Calculated properties

Crystal; Symmetry; Theory; Result
trigonal Mn₃CrTe₄; P3̄m1, #164; r²SCAN; "Vzz(Cr) -0.63 ×10²¹ V/m²; electric field gradient asymmetry η at the chromium nucleus 0.00; unsigned quadrupole coupling constant (QCC) of Cr 2.30 MHz; highest nuclear quadrupole resonance frequency of chromium 1.15 MHz"
trigonal CaRhSbO₆; P3̄1c, #163; r²SCAN; "Vzz(Ca) -1.36 ×10²¹ V/m²; electric field gradient asymmetry η at the calcium nucleus 0.37; unsigned quadrupole coupling constant (QCC) of Ca 1.34 MHz; highest nuclear quadrupole resonance frequency of calcium 0.283 MHz; Vzz(Rh) 6.19 ×10²¹ V/m²; electric field gradient asymmetry η at the rhodium nucleus 0.57"
Fe5Ga; C2/m; r²SCAN; "Vzz(Ga) 0.33 ×10²¹ V/m²; electric field gradient asymmetry η at the gallium nucleus 0.86; unsigned quadrupole coupling constant (QCC) of Ga 1.36 MHz; highest nuclear quadrupole resonance frequency of gallium 0.756 MHz"
C11H13BrN2O; P21; r²SCAN+rVV10; "Vzz(O) -13.4 ×10²¹ V/m²; electric field gradient asymmetry η at the oxygen nucleus 0.48; unsigned quadrupole coupling constant (QCC) of O 8.31 MHz; highest nuclear quadrupole resonance frequency of oxygen 2.39 MHz; Vzz(Br) 73.4 ×10²¹ V/m²; electric field gradient asymmetry η at the bromine nucleus 0.11"
CsRbHfSe3; C2/c; r²SCAN+rVV10; "Vzz(Cs) -5.62 ×10²¹ V/m²; electric field gradient asymmetry η at the cesium nucleus 0.29; unsigned quadrupole coupling constant (QCC) of Cs 0.466 MHz; highest nuclear quadrupole resonance frequency of cesium 0.099 MHz; Vzz(Rb) -3.40 ×10²¹ V/m²; electric field gradient asymmetry η at the rubidium nucleus 0.94"
ScSeBr; Pmmn; r²SCAN+rVV10; "Vzz(Br) -11.6 ×10²¹ V/m²; electric field gradient asymmetry η at the bromine nucleus 0.24; unsigned quadrupole coupling constant (QCC) of Br 86.7 MHz; highest nuclear quadrupole resonance frequency of bromine 43.8 MHz"
tetragonal Zr₅Rh₄Pd; P4/mmm, #123; r²SCAN; "Vzz(Pd) 1.31 ×10²¹ V/m²; electric field gradient asymmetry η at the palladium nucleus 0.00; unsigned quadrupole coupling constant (QCC) of Pd 20.9 MHz; highest nuclear quadrupole resonance frequency of palladium 6.26 MHz"
Y4Ge3Si; Pmm2; r²SCAN; "Vzz(Si) -3.46 ×10²¹ V/m²; electric field gradient asymmetry η at the silicon nucleus 0.42"